Calculations on the (101) surface of Ba2CaCu2ZnO6 in P4/mmm (7.3 Å film) with hybrid DFT (HSE06) yield a computed band gap of 0.0 eV.
Calculations on the (11-20) BaBePH surface in #156 (13.9 Å film) with HISS yield a computed band gap of 2.4 eV.
With DFT (PBEsol), we obtain for the (11-20) surface of AuAg3In in R3m (7.4 Å film) a computed band gap of 0.0 eV.
With hybrid DFT (HSE06), we obtain for the (110) VPt surface in #123 (9.4 Å film) a computed band gap of 0.0 eV.
Calculations on the (10-10) surface of Ca3AuSn3Ge2 in P-62m (6.5 Å film) with hybrid DFT (HSE06) yield a computed band gap of 0.0 eV.
Calculations on the (100) Ir2CoZn surface in #119 (9.2 Å film) with hybrid DFT (HSE06) yield a computed band gap of 0.0 eV.
Calculations on TaPd2Cu in #123 with DFT (r2SCAN) yield a computed band gap of 0.0 eV.
With PBEsol+DMFT, we obtain for VTaO4 in P21/c a computed band gap of 1.1 eV.
Calculations on the (010) RhAsP surface in #14 (11.8 Å film) with DFT (r2SCAN) (remark: doubtful: the gap is so narrow that the bands may be crossed or inverted) yield a computed band gap of 0.0 eV.
With HISS+SOC, we obtain for a two-dimensional crystal of ZnPSeS2 in #12 (2 layers) a computed band gap of 3.5 eV.
Calculations on Ta4MoWCo10 in #69 with MS-B86bl yield a computed band gap of 0.0 eV.
Calculations on the (110) surface of Ba4Mg5La in P4/mmm (11.8 Å film) with DFT (PBEsol) yield a computed band gap of 0.0 eV.
With HISS, we obtain for a (11-20) film of CaPtAl2 (about 9 Å thick (on the ordered crystal's own axes), with Mg for the outermost Al) a computed band gap of 0.0 eV.
With HISS, we obtain for the (001) ScFe4Si2 surface in #136 (3.7 Å film) (remark: doubtful) a computed band gap of 0.3 eV.
With DFT (PBEsol), we obtain for MgSc3In in #63 a computed band gap of 0.0 eV.
With DFT-LDA, we obtain for AgHg2GaSe2S2 in Fmm2 a computed band gap of 0.0 eV.
With hybrid DFT (HSE06), we obtain for CaMg2CdSe4 in #139 a computed band gap of 2.0 eV.
Calculations on a sheet of Ta2NiS4 in P-3m1 (2 layers) with HSE06+D3(BJ) yield a computed band gap of 0.0 eV.
With hybrid DFT (HSE06), we obtain for the (001) Mg2Y surface in #141 (6.9 Å film) a computed band gap of 0.0 eV.
With hybrid DFT (HSE06), we obtain for the (110) Y5Ru4Ni surface in #123 (7.1 Å film) a computed band gap of 0.0 eV.
Calculations on the (0001) Mg2CuAl surface in #194 (12.6 Å film) with HSEsol yield a computed band gap of 0.0 eV.
With r2SCAN+SOC, we obtain for the (100) AuAl surface in #140 (13.1 Å film) a computed band gap of 0.0 eV. When bulk AuAl (monoclinic B31, P21/m) is measured, the band gap is 0 eV (metallic, no gap).
Calculations on the (110) TiAg2Al surface in #123 (8.4 Å film) with hybrid DFT (HSE06) yield a computed band gap of 0.0 eV.
Calculations on the (010) surface of Ba2CaMoO6 in C2/m (5.9 Å film) with HSE12s+SOC yield a computed band gap of 3.9 eV.